{"compound": "F-Si(110) surface with each top Si atom singly terminated", "system": "etch step (*Si)SiF3 → *SiF + SiF2(g) (SiF2 leaving; once the site has reacted with 2 F2), 1.25 nm² cell", "method": "RPBE//r2SCAN+rVV10", "remark": "r2SCAN+rVV10 missed its lab check on barriers; may include the relief of strain in an etched pit", "E(TS) − E(adsorbed products) [eV]": 1.08}
{"compound": "clean GaAs(001)-c(4×4)β surface", "system": "reaction H2(g) → H* + H* (dissociative adsorption) at the two atoms of one dimer (bare As and bare As), the dimer is the middle one of its block, 1.28 nm² cell", "method": "RPBE//r2SCAN+rVV10", "remark": "r2SCAN+rVV10 missed its lab check on barriers; other bonds change too", "reverse barrier height Eb,rev [eV]": 0.86}
{"compound": "an O vacancy near the interface of amorphous HfO2 on amorphous In2O3", "system": "1.0 Å into the amorphous HfO2 from interface 1, total charge 0, reaction: the O vacancy + H2 → 2 H on its cations", "method": "RPBE", "remark": "one path at one site in one model; an end point may not be fully relaxed; may include a change elsewhere in the stack; more than one step, with one saddle converged; the path dips below its end; not checked against measurements", "back-reaction barrier, Eb,rev [eV]": 0.96}
{"compound": "host O atom near the interface of a-HfO2 on a-In3GaZn2O8", "system": "1.7 Å into the amorphous In3GaZn2O8 from interface 1, total charge +1, reaction: O-H → H on another O, sought towards the channel's middle", "method": "HISS", "remark": "one path at one site in one model; the products have a lower arrangement; not checked against measurements", "back-reaction barrier, Eb,rev [eV]": 0.53, "energy difference between final and initial states, E_f − Ei [eV]": 0.26}
{"compound": "clean MgO(100) surface", "system": "etch step *OH + *OH → *O + H2O(g) (H2O forming from OH and a neighbouring OH; once the site has reacted with 2 HCl), 1.41 nm² cell", "method": "RPBE//r2SCAN+rVV10", "remark": "not checked against measurements; a higher saddle may lie on the way; the initial surface may have a lower form; the saddle covers only a later part of the step; the saddle covers only part of the step", "E(TS) − E(adsorbed products) [eV]": 0.48}
{"compound": "carbon dangling bond with three silicon back bonds near the interface between SiO2 and the polar surfaces of 4H-SiC", "system": "0.8 Å into the 4H-SiC from interface 2, the C face, (000-1), of 4H-SiC against SiO2, total charge 0, reaction: C• + H2 → C-H + H", "method": "RPBE", "remark": "one path at one site in one model; the products have a lower arrangement; the same calculation in HSE06 missed its lab check", "back-reaction barrier, Eb,rev [eV]": 0.01, "energy difference between final and initial states, E_f − Ei [eV]": 0.11}
{"compound": "an O vacancy near the interface of Hf0.5Zr0.5O2/SiO2 on Si(001)", "system": "0.1 Å into the amorphous Hf0.5Zr0.5O2 from interface 2, the first interface of SiO2 with Hf0.5Zr0.5O2, total charge +1, reaction: H in the O vacancy → the vacancy + H on a nearby anion", "method": "HISS", "remark": "one path at one site in one model; the products have a lower arrangement; not checked against measurements", "back-reaction barrier, Eb,rev [eV]": 0.57, "energy difference between final and initial states, E_f − Ei [eV]": 1.45}
{"compound": "an N dangling bond (backed by two Si) near the interface of Si3N4 on the polar faces of Al0.25Ga0.75N", "system": "2.4 Å into the amorphous Si3N4 from interface 2, the N face, (000-1), of Al0.25Ga0.75N against Si3N4, total charge 0, reaction: N• + H2 → N-H + H", "method": "r2SCAN+rVV10", "remark": "one path at one site in one model; an end point may not be fully relaxed; the end differs between HSE06 and r2SCAN; not checked against measurements", "back-reaction barrier, Eb,rev [eV]": 0.84, "energy difference between final and initial states, E_f − Ei [eV]": 0.08}